Simulation summary

We ran r2SCAN+U on MnRuO4 [P21/c] and found that its μ_0M_s is 0.00 T. We ran r2SCAN+rVV10 on Ag2CuSbO4 [P1] (remark: the magnetic order is undecided) and found that its magnetization M is 0.13 μB per atom. When NiO(OH) [Cm] is calculated with r2SCAN+U, the V/N is 8.2 Å³ per atom. When Na4WSe4S [P-1] is calculated with DFT (r2SCAN), the density is 3.61 g/cm³, the energy above the lowest-energy combination of other phases is 56 meV atom⁻¹ and the cohesion energy is 3.48 eV per atom. We ran DFT (r2SCAN) on TiTaMn4 [F-43m] and found that its compression modulus is 130 GPa. When Zn3O2(CO3) [Cm] (without spin polarization) is calculated with r2SCAN+rVV10, the V/N is 10.4 Å³ per atom. We ran DFT (r2SCAN) on FeNi2Si3 [Pnma] and found that its largest atomic magnetic moment is 1.20 μ_B, its μ_0M_s is 0.00 T, its absolute spin polarisation at the Fermi level is 0.00 % and its energy gain of the FM state over the most stable alternative spin configuration is -33 meV per magnetic atom. We ran r2SCAN+rVV10 on the (20-23) surface of MgMnCo3Ge [P63mc] and found that its surface formation energy is 2.10 J m-2. We ran r2SCAN+U on CuMnSbO4 [Imma] and found that its largest atomic magnetic moment is 4.21 μ_B, its μ_0M_s is 0.00 T, its absolute spin polarisation at the Fermi level is 0.00 % and its energy gain of the FM state over the most stable alternative spin configuration is -10 meV per magnetic atom. We ran DFT (r2SCAN) on CrGa [Pnma] and found that its magnetization M is 0.00 μB per atom. When FeBeSi [I4mm] is calculated with DFT (r2SCAN), the G is 189.5 GPa and the E is 440 GPa. We ran r2SCAN+rVV10 on a Pb9TiO11(001) slab [P4] and found that its surface formation energy is 0.20 J m-2.